Computed values

Y2HfZrO7 (Cm)
functional: r2SCAN
calculated VBM–CBM gap: 4.33 eV

HfZrSe4 (P-4m2)
functional: r2SCAN
calculated VBM–CBM gap: 0.65 eV

CdZnTe2 (R3m), +3.38% shear strain between [1-100] and [11-20]
functional: GLLB-SC
calculated VBM–CBM gap: 1.31 eV

Al7As3PSb3 (P1)
functional: PBE0@PBE
calculated VBM–CBM gap: 2.51 eV

Ga2B4N5P (P3m1), on the lattice of Al2B4N5P
functional: rVV10
calculated VBM–CBM gap: 0.00 eV

Cs3Sb (P6_3/mmc)
functional: HSE06@PBE
calculated VBM–CBM gap: 0.57 eV
measured: Cs3Sb (cubic, approximately NaTl type): band gap 1.6 eV (p-type)

Sn4SeSTe2 (P2/m)
functional: PBE
calculated VBM–CBM gap: 0.00 eV

willemite-II Si3N4
functional: PBE
calculated VBM–CBM gap: 4.06 eV
measured: Si3N4 (amorphous): band gap 5.0 eV (298 K)

TiWCr2C2 (P4mm), +1.5% axial strain along [110] at fixed cross-section
functional: LAK
calculated VBM–CBM gap: 0.00 eV

TiZr2N3 (P-3m1)
functional: optB88-vdW
calculated VBM–CBM gap: 0.00 eV

K3SbS4 (Cmc21), +2% biaxial strain in the (001) plane
functional: HSE06@PBE
calculated VBM–CBM gap: 3.22 eV

HfSiO4 (Cmmm)
functional: HSE06@PBE
calculated VBM–CBM gap: 3.64 eV
measured: HfSiO4 (amorphous): band gap 6.0 eV

BaSrZr2S6 (P-6m2), external pressure of 0.5 GPa
functional: r2SCAN
calculated VBM–CBM gap: 0.00 eV

tetragonal perovskite PbTiO3, uniaxial strain ∥ [110]: +1.6%
functional: HSEsol
calculated VBM–CBM gap: 2.81 eV

SnGe2SiO8 (Cmm2), +2% biaxial strain in the (001) plane
functional: HSE06@PBE
calculated VBM–CBM gap: 3.02 eV

BiSbSeTe2 (R3m)
functional: HSE06
calculated VBM–CBM gap: 0.28 eV

PbSnGeSe4, freestanding sheet
functional: PBEsol
calculated VBM–CBM gap: 0.00 eV

Ge3Si (P3m1), -1.5% (0001) biaxial strain
functional: PBE
calculated VBM–CBM gap: 0.22 eV

Au7Ag3Sn2Bi3 (P3m1), at 4.5 GPa
functional: LDA (VWN)
calculated VBM–CBM gap: 0.00 eV

KAuS (Cmcm), uniaxial strain ∥ [001]: -1.6%
functional: PBEsol0
calculated VBM–CBM gap: 3.29 eV

AlB3N4 (Pm), [100]–[010] shear strain: +5.4%
functional: GW (G0W0 from PBE)
calculated VBM–CBM gap: 4.12 eV

beta-CuCl
functional: r²SCAN+D3(BJ)
calculated VBM–CBM gap: 1.06 eV
measured: CuCl (F-43m): band gap 3.31 eV

rutile SnO2 (P42/mnm), +2% uniaxial strain along [100], other dimensions held
functional: HSE06@PBE
calculated VBM–CBM gap: 2.52 eV
measured: unstrained SnO2 (tetragonal, P42/mnm): band gap 3.6 eV

Ta3NbC4 (P3m1), on the lattice of Ta3NbN4
functional: LAK
calculated VBM–CBM gap: 0.00 eV